Calculated properties

monoclinic ordered Hf₀.₅Ti₀.₅SeTe in Cm, atomically thin sheet, 3 layers
functional: GGA-PBEsol
remark: doubtful
work function: 5.14 eV

orthorhombic Rh₅Ge₂Si in Pbam, (100)-oriented surface, 5.4 Å film
functional: r²SCAN
work function: 4.53 eV

Sc4FeBi in C2/c, (001) surface, 7.7 Å film
functional: r2SCAN+SOC
work function: 3.31 eV

tetragonal MgZr₂Pt in P4mm, (110)-oriented surface, 7.0 Å film
functional: mBEEF
work function: 3.88 eV

tetragonal VAu₈ in I4/mmm, (110)-oriented surface, 12.3 Å film
functional: GGA-PBEsol
remark: not the ground state
work function: 5.01 eV

trigonal La₃In₂Ga in P3̄m1, (101̄0)-oriented surface, 9.4 Å film
functional: HSE
work function: 3.08 eV

tetragonal BaIr₂Sn₂ in I4/mmm, (100)-oriented surface, 8.9 Å film
functional: BEEF-vdW
work function: 3.88 eV

tetragonal TiAgAl₂ in I4̄m2, (100)-oriented surface, 5.8 Å film
functional: r²SCAN
work function: 4.08 eV